| Formula | Space group | Case | Method | Remark | Result |
|---|---|---|---|---|---|
| ordered In0.5Al0.5P0.5Sb0.5 | Pmmm | - | PET-OMAD-S (machine-learned potential) | - | frequency of the lowest Γ-point optical mode (negative values denote imaginary frequencies) -119.6 cm⁻¹ |
| Sr2CuO2ClI | I4mm | - | PET-OMat-S (machine-learned potential) | - | frequency of the lowest Γ-point optical mode (negative values denote imaginary frequencies) 58.43 cm⁻¹ |
| ordered Zn0.25Cd0.75Te | Pm-3m | - | HSE06 | - | frequency of the lowest Γ-point optical mode (negative values denote imaginary frequencies) -66.35 cm⁻¹ |
| Rh3Zn2Bi | P-3m1 | - | PET-OMAD-S (machine-learned potential) | - | frequency of the lowest Γ-point optical mode (negative values denote imaginary frequencies) 102.3 cm⁻¹ |
| CuGaBr4 | I-4 | - | PBEsol | - | frequency of the lowest Γ-point optical mode (negative values denote imaginary frequencies) 40.06 cm⁻¹; direction-averaged optical dielectric constant 4.122; zero-frequency electronic refractive index (directional average) 2.030 |
| C2H3AuClN | P21/m | at 0.5 gigapascals | rVV10 | - | frequency of the lowest Γ-point optical mode (negative values denote imaginary frequencies) 25.53 cm⁻¹ |
| Ni12AlP3 | P4/mmm | - | PBEsol | - | frequency of the lowest Γ-point optical mode (negative values denote imaginary frequencies) 76.67 cm⁻¹ |
| Sr2AuCuP2 | P-6m2 | - | HSE06 | - | frequency of the lowest Γ-point optical mode (negative values denote imaginary frequencies) 74.30 cm⁻¹ |
| Sc4PtNi2In | R-3m | - | PBEsol | - | frequency of the lowest Γ-point optical mode (negative values denote imaginary frequencies) 22.67 cm⁻¹ |
| Mg2Zn4S5Te | P3 | - | PET-OMAD-S (machine-learned potential) | - | frequency of the lowest Γ-point optical mode (negative values denote imaginary frequencies) 62.86 cm⁻¹ |
| Pd3Ag2Sb | Cmmm | - | PBEsol | doubtful: it relaxed to a cell whose proportions differ from the given one's by over 8% | frequency of the lowest Γ-point optical mode (negative values denote imaginary frequencies) 87.89 cm⁻¹ |
| IrBiTe | Pmn21 | - | MACE-MPA-0 (machine-learned potential) | - | frequency of the lowest Γ-point optical mode (negative values denote imaginary frequencies) 63.01 cm⁻¹ |
| MgLi2SnS4 | I-42m | - | PET-OMAD-S (machine-learned potential) | - | frequency of the lowest Γ-point optical mode (negative values denote imaginary frequencies) 105.4 cm⁻¹ |
| ordered In0.25Al0.75S | P63mc | - | MACE-MPA-0+D3(BJ) (machine-learned potential) | - | frequency of the lowest Γ-point optical mode (negative values denote imaginary frequencies) 14.39 cm⁻¹ |
| TaIrCuAl5 | P3m1 | - | PET-OMat-S (machine-learned potential) | - | frequency of the lowest Γ-point optical mode (negative values denote imaginary frequencies) 75.03 cm⁻¹ |
| Co4NiCu3 | R-3m | - | PET-OMat-S (machine-learned potential) | - | frequency of the lowest Γ-point optical mode (negative values denote imaginary frequencies) 105.9 cm⁻¹ |